At the r2SCAN meta-GGA level, K6Ti2O7 (P21/c) shows an electron band mass of 0.61 m₀. According to r²SCAN+rVV10, Cs2Cd2AsP (P4mm) has a mean atomic volume of 29.9 Å³ per atom. At the r²SCAN+rVV10 level, Sr2Sn(Se4)(OH)6·6H2O (P-1) shows a m_e* (2° from [100]) of 0.20 m₀ and an effective electron mass at 13° to the b* axis of 0.96 m₀. At the r2SCAN meta-GGA level, perovskite-type rubidium niobate (Amm2) shows an average Bader charge of Rb of 0.84 e, an average Bader charge of Nb of 2.80 e and an average Bader charge of O of -1.21 e. According to r2SCAN meta-GGA, Ag5Zn2Ga4 (C2/m) has a real permittivity ε′ at 633 nm of -18 and an ε″(633 nm) of 28. According to r2SCAN meta-GGA, EuAl2S4 (Cccm) has a splitting between the top valence band and the next same-spin band of 0.00 eV and a depth of the opposite-spin valence-band top below the VBM of 2.77 eV. At the HSE06 hybrid DFT level, CaCoHf2N4 (Cmcm) shows a theoretical lowest direct bandgap of 1.36 eV and a theoretical E_g^SOC of 1.02 eV. According to r2SCAN meta-GGA, uranium beryllide (Fm-3c) has a number of electrons in occupied 6d states per U atom of 2.7, a band center ε_6d − E_F of occupied U states of -2.80 eV, a number of electrons in occupied 5f states per U atom of 2.7 and a band center ε_5f − E_F of occupied U states of -0.50 eV.